[rVV10] TaWV2Se8 (Imm2), spins ferromagnetic: volume = 21.5 A^3/atom
[MACE-MPA-0 (machine-learned potential)] MgCd4S3Se2 (R3m): volume = 27.1 A^3/atom
[Stillinger-Weber (force field)] Zn2SSe (Cm): volume = 21.3 A^3/atom
[r2SCAN+rVV10] C4N5Se3 (P-1), +1% biaxial strain in the (001) plane: volume = 14.6 A^3/atom